Calculated properties

GaLiNa2As2 (Cmce, no. 64), Ge_As (site 1 of 2), 1/8 substitution
functional: BLYP+D3
remark: doubtful: the moment doesn't fit the electron count, so bands are partly filled on this k-mesh
net spin moment of the cell: 0.552 μB
largest spin moment on one atom: 0.202 μB

theta-alumina (C2/m, no. 12), Zn_Al (4-fold site), 1/16 substitution
functional: DFT (PBEsol)
remark: doubtful
net spin moment of the cell: 0.000 μB
largest spin moment on one atom: 0.000 μB

Sn4PbSe5 (I4/mmm, no. 139), As_Se (next to 4 Pb and 2 Sn), 20% As-doped
functional: hybrid DFT (HSE06)
remark: doubtful
net spin moment of the cell: 0.006 μB
largest spin moment on one atom: 0.001 μB

t-zirconia, P_O, 1/16 substitution
functional: DFT (PBEsol)
net spin moment of the cell: 1 μB
largest spin moment on one atom: 0.220 μB

ordered Ge2.5Si0.5N4 (I-4, no. 82), neutral v_N (next to 2 Ge and 1 Si), supercell of 28 atoms
functional: DFT (r2SCAN)
net spin moment of the cell: 1 μB
largest spin moment on one atom: 0.099 μB

AlNbO4 (aluminum niobate) (Pnc2, no. 30), Zn_Al, 1/4 substitution
functional: PBE+rVV10L+U
net spin moment of the cell: 1 μB
largest spin moment on one atom: 0.292 μB

Mg3Zn5Te8 (Pmm2), Ag substituting for Zn (site 3 of 3), 1 in 10
functional: DFT (r2SCAN)
remark: doubtful
net spin moment of the cell: 0.332 μB
largest spin moment on one atom: 0.046 μB

GeSi2N4 (Pm, no. 6), neutral v_Ge (site 1 of 2), supercell of 28 atoms
functional: DFT (r2SCAN)
net spin moment of the cell: 4 μB
largest spin moment on one atom: 0.759 μB

rhombohedral perovskite AlBiO3, neutral v_Al, supercell of 40 atoms
functional: PBE+D3
remark: doubtful: the moment doesn't fit the electron count, so bands are partly filled on this k-mesh
net spin moment of the cell: 0.519 μB
largest spin moment on one atom: 0.028 μB

ordered W0.5Mo0.5S0.5Te1.5 (P3m1, no. 156), Nb_Mo, 1/4 substitution
functional: DFT (PBE)
remark: doubtful
net spin moment of the cell: 0.000 μB
largest spin moment on one atom: 0.000 μB

ordered MgSn0.5Si0.5O3 (R3, no. 146), Al_Si, 1/4 substitution
functional: DFT (PBEsol)
remark: doubtful: the moment doesn't fit the electron count, so bands are partly filled on this k-mesh
net spin moment of the cell: 0.678 μB
largest spin moment on one atom: 0.039 μB

ordered Sn0.2Si0.8C (P3m1, no. 156), neutral v_Si (site 3 of 4), supercell of 30 atoms
functional: PBEsol+D3
remark: doubtful: the moment doesn't fit the electron count, so bands are partly filled on this k-mesh
net spin moment of the cell: 1.508 μB
largest spin moment on one atom: 0.614 μB

Li2PNO2 (Cmc21), neutral N interstitial, 48-atom cell
functional: DFT (PBEsol)
net spin moment of the cell: 1 μB
largest spin moment on one atom: 0.193 μB

ordered W0.5Mo0.5Se1.5Te0.5 (P3m1, no. 156), neutral v_W, supercell of 24 atoms
functional: revPBE
net spin moment of the cell: 0.000 μB
largest spin moment on one atom: 0.000 μB

MnAl2O4 (manganese aluminate) (I41/amd, no. 141), Pb_Al, 1/8 substitution
functional: DFT (LDA)
remark: doubtful
net spin moment of the cell: 0.109 μB
largest spin moment on one atom: 4.277 μB

Ti3SrBa2O9 (Pm, no. 6), neutral Ti_Ba (site 2 of 2), supercell of 30 atoms
functional: DFT (r2SCAN)
remark: doubtful: the moment doesn't fit the electron count, so bands are partly filled on this k-mesh
net spin moment of the cell: 1.875 μB
largest spin moment on one atom: 0.785 μB

SrTiO3 (strontium titanate) (P4/mmm, no. 123), N_O (site 2 of 2), (001)-oriented, in-plane biaxial strain of +1%, 1 of 18 sites doped
functional: DFT (PBEsol)
net spin moment of the cell: 1 μB
largest spin moment on one atom: 0.423 μB

NiBaS2 (P4/nmm, no. 129), Al_Ni, 25% Al-doped
functional: DFT (r2SCAN)
remark: doubtful
net spin moment of the cell: 3.961 μB
largest spin moment on one atom: 1.118 μB

Cd6SSe4Te (P3m1, no. 156), neutral v_Cd (site 6 of 6), supercell of 36 atoms
functional: DFT (PBEsol)
remark: doubtful: the moment doesn't fit the electron count, so bands are partly filled on this k-mesh
net spin moment of the cell: 1.112 μB
largest spin moment on one atom: 0.134 μB

H2FeSO5 (C2/c, no. 15), N_O (4-fold site), 1/20 substitution
functional: DFT (r2SCAN)
net spin moment of the cell: 17 μB
largest spin moment on one atom: 3.916 μB

HfNiO3 (R-3, no. 148), neutral v_Hf, supercell of 40 atoms
functional: DFT (PBE)
net spin moment of the cell: 12 μB
largest spin moment on one atom: 1.576 μB

SnSr2S4 (Ama2, no. 40), Cl_S (5-fold site), 12.5% Cl-doped
functional: PBEsol+D3
net spin moment of the cell: 0.957 μB
largest spin moment on one atom: 0.177 μB

ordered CsI0.5Br0.5 (P4/mmm, no. 123), Te_Br, 1/8 substitution
functional: DFT (PBE)
net spin moment of the cell: 1 μB
largest spin moment on one atom: 0.978 μB

Al4SiO8 (C2/m, no. 12), neutral Al_i, supercell of 26 atoms
functional: mBJ
remark: doubtful
net spin moment of the cell: 1 μB

rock-salt lithium chloride, Pt_Li, 1/16 substitution
functional: DFT (PBEsol)
net spin moment of the cell: 1 μB
largest spin moment on one atom: 0.609 μB

FeBi2LaO6 (R3, no. 146), neutral v_Bi (site 1 of 2), supercell of 30 atoms
functional: DFT (PBE)
remark: doubtful: the moment doesn't fit the electron count, so bands are partly filled on this k-mesh
net spin moment of the cell: 11.24 μB
largest spin moment on one atom: 4.116 μB

ordered Ga0.5Al0.5N (P3m1, no. 156), Mn_Al (site 2 of 2), 25% Mn doping, +2% biaxial strain in the (0001) plane
functional: DFT (PBE)
remark: doubtful: the moment doesn't fit the electron count, so bands are partly filled on this k-mesh
net spin moment of the cell: 3.812 μB
largest spin moment on one atom: 3.042 μB

Pb2K2Si2O7 (P-3, no. 147), P_O (2-fold site), 1/14 substitution
functional: WC
remark: doubtful
net spin moment of the cell: 0.500 μB
largest spin moment on one atom: 0.160 μB

kyanite (Al2SiO5), Ga_Si (site 2 of 2), 1/4 substitution
functional: rSCAN
net spin moment of the cell: 1 μB
largest spin moment on one atom: 0.411 μB

HfZrO4 (P-4m2), N substituting for O (next to 2 Hf), 1 in 16
functional: optB88-vdW
net spin moment of the cell: 1 μB
largest spin moment on one atom: 0.549 μB

ordered AcOBr0.5Cl0.5 (P4mm, no. 99), Se_Cl, 1/4 substitution
functional: DFT (LDA)
net spin moment of the cell: 1 μB
largest spin moment on one atom: 0.388 μB

Zn3S2Se (P21, no. 4), P_S (site 1 of 2), 1/8 substitution
functional: SCAN
remark: doubtful
net spin moment of the cell: 0.330 μB
largest spin moment on one atom: 0.074 μB